formula; space group; case; functional; remark; result; lab value
HfZr2TiO8; Pm; -1% uniaxial strain along [001]; DFT (LDA); -; computed energy band gap 3.34 eV; -
BaPd2Bi2; P4/mmm; -; rev-vdW-DF2; -; formation energy -0.37 eV/atom; -
WMoSe2Te2; P-6m2; +2.4% biaxial strain in the (0001) plane; LDA (VWN); doubtful: it includes the strain energy of another functional's geometry; strain energy per atom 22.35 meV atom⁻¹; -
Pd2AgLi; Fm-3m; -; DFT-PBEsol; -; V/N 14.6 Å³/atom; -
Hf3WO8; P1; -; r2SCAN+rVV10; doubtful: it includes the strain energy of another functional's geometry; formation energy -3.36 eV/atom; -
CsCl-type NbRu; -; -; DFT-PBEsol; -; "calculated density 10.44 g/cm3; mean NN distance 2.716 Å; a-axis length 3.137 Å; ⟨d⟩ from the Ru site to its 8 NNs 2.716 Å"; a = 3.176 Å (β austenite, B2, high-temperature phase)
ScMnNi4In2; R-3m; -; DFT-PBE; -; formation energy -0.26 eV/atom; -
Zn4SnSe4Te; R3m; -; PET-OMat-S (machine-learned potential); -; formation energy -0.42 eV/atom; -